GGA-PBEsol gives O-site Cl (Cl_O) (site 2 of 2) in 6H-BaFeO3 (1 in 18) (remark: doubtful: the cell isn't fully relaxed) a DOS within ~0.4 eV of EF of 0.287 states/eV per atom, a spin polarization near EF of -82.43 %, a cell spin magnetic moment of 19 μ_B and a largest atomic spin magnetic moment of 3.400 μ_B.
HSE06+D3(BJ) predicts that a two-dimensional (2D) nanosheet of CuZnBi in No. 63 (1 layer) has a DOS within ~0.2 eV of EF of 0.202 states/eV per atom.
SOGGA gives a neutral Sr monovacancy (V_Sr) in SrAu3Ag2 in No. 191 (36-atom cell, from the pure elements) (remark: doubtful) a formation energy E_f of 2.80 eV.
GGA-PBEsol predicts that Ir2InO6 in No. 162 (remark: doubtful: the cell's symmetry or starting geometry may have kept it from a lower structure) has an E_form of -0.94 eV per atom.
rVV10 gives a two-dimensional (2D) nanosheet of CaPS3 in No. 148 (4 layers) a conduction-band effective mass of 0.70 m_0.
GAM predicts that Mg-site Ag (Ag_Mg) in MgSc2Ni in No. 123 (1 in 8) has a DOS within ~0.4 eV of EF of 0.897 states/eV per atom.
r²SCAN+rVV10 gives N-site Cl (Cl_N) (site 1 of 4) in ZrTi6N7 in No. 139 (7.14% Cl) a DOS within ~0.4 eV of EF of 0.411 states/eV per atom.
r²SCAN+D3(BJ) predicts that a two-dimensional (2D) nanosheet of WMo4S4Se6 in No. 8 (1 layer) has a reciprocal of the direction-averaged inverse hole effective mass of 0.557 m_0.